DFT results

- C₄F₄S₃ [P1̄]: PBEsol+D3(BJ) formation energy per atom -0.5 eV per atom
- Ba₄SiF₄ [C2/m]: DFT-r2SCAN mean density of states in a window of roughly ±0.2 eV centred on EF 0.248 states/eV per atom
- Ti3Pd3Si2Ge [P-6]: DFT-r2SCAN formation energy per atom -0.8 eV per atom
- ordered Ba₁.₅Sr₀.₅MgSi₂O₇ [Cm], +1% uniaxial strain along [010]: rigid-ion Morse (force field) cell volume per atom 15 Å³/atom
- weberite-type La₃NbO₇ [Pnma], -2.4% biaxial strain in the (100) plane: DFT-r2SCAN hole effective mass (harmonic mean over directions) 2.121 mₑ, total energy per atom referenced to zero strain 10.70 meV/atom, direction-averaged in-plane stress σip (positive for tension) -4.839 GPa
- CsCuGeF₆ [P312]: DFT-r2SCAN formation energy per atom -2.5 eV per atom
- In₂Al₄AsPSb₄ [Cm], +2.25% shear strain between [001] and [010]: DFT-PBEsol calculated bandgap 0.0 eV
- HgPb4S5 [R-3m]: DFT-r2SCAN hole effective mass (harmonic mean over directions) 0.360 mₑ